formula, symmetry, theory, E_form [eV atom⁻¹]
TlAu₂Na, Cmcm, r²SCAN, -0.17
In₂Y₂Te₃Se, R3m, r²SCAN, -1.24
Mg₃Rb₂Cs₂Br₄Cl₆, Cmce, r²SCAN, -2.12
Be₃Co₅GeSi, R3m, r²SCAN, -0.33
GaSe2, I41, r²SCAN, -0.50
Bi₂Pb₂O₇, Ima2, r²SCAN, -1.07
NiNb2O6, Pbcn, r2SCAN+U, -2.65
MnNi₃O₆, P-1, r2SCANh, -1.48